According to r2SCAN+rVV10, hexagonal VReS2Te2 (P-6m2) (under biaxial strain of +0.75% in the (0001) plane) has a computed band gap of 0.0 eV.
At the GW (G₀W₀@PBE) level, trigonal BAlN2 (P3m1) shows a computed band gap of 5.6 eV.
According to SCAN, delafossite CuAlO2 (R-3m) has a computed band gap of 2.3 eV.
When unstrained CdTe (sphalerite, F-43m) is measured, the band gap is 1.5 eV (at Γ). According to r2SCAN+D3(BJ), CdTe (under biaxial strain of +1.5% in the (001) plane) has a computed band gap of 1.1 eV.
According to LDA, hexagonal ordered GaSe0.5S0.5 (P-6m2) has a computed band gap of 1.1 eV.
In experiments on unstrained NbC0.5 (alloy, orthorhombic), the band gap is 0 eV (a metal, no gap). At the PBE level, trigonal Nb2C (P-3m1) (uniaxial [11-20] strain of +1.5%) shows a computed band gap of 0.0 eV.
According to HSE06@PBE, trigonal HfSiC2 (P3m1) (uniaxial [0001] strain of -2%) has a computed band gap of 2.2 eV.
At the r²SCAN level, Sn2GeSi3N8 (Pm) shows a computed band gap of 2.4 eV.